First-principles data

compound; space group; system; theory; remark; near-Fermi-level density of states (DOS, window half-width ≈ 0.4 eV) [states/eV per atom]
D022 niobium trialuminide; -; substitutional Na impurity at the Al site (Na_Al) (site 2 of 2), 2.08% Na; r²SCAN-L; -; 0.238
tetragonal Ir4Nb5Zn; P4/mmm; neutral Ir monovacancy (V_Ir) (site 2 of 2), 40-atom cell; BEEF-vdW; -; 0.838
orthorhombic PdPt5Zn2; Pbam; substitutional Hg impurity at the Zn site (Hg_Zn), 1 in 8; hybrid DFT (HSE06); -; 0.652
hexagonal P3Sc4Te; P63/mmc; neutral Te interstitial (Te_i), 48-atom cell; DFT (r2SCAN); -; 0.293
tetragonal RuSi3Th; I4mm; neutral Si monovacancy (V_Si) (5-fold site), 25-atom cell; DFT (r2SCAN); -; 0.333
tetragonal AgMgPd2; P4/mmm; -; hybrid DFT (HSE06); doubtful: the average over energy may be far from the value at the Fermi level itself, and can even change the other way; 0.222
hexagonal Ga2Pt3Sr; P6/mmm; neutral Ga monovacancy (V_Ga), 36-atom cell; r²SCAN+SOC; -; 0.325
tetragonal NiPt9Si5; I-4m2; -; vdW-DF2; -; 0.320
tetragonal AlPd2Pt13; P4/mmm; far pair; HSE12; -; 0.836
cubic MnTa2W; Fm-3m; substitutional Cr impurity at the W site (Cr_W), 25% Cr; hybrid DFT (HSE06); -; 0.618
AgNbSe3; Cmcm; -; DFT (LDA); -; 0.173
orthorhombic Al3Zn3Zr2; Pmmm; -; r²SCAN+SOC; -; 0.274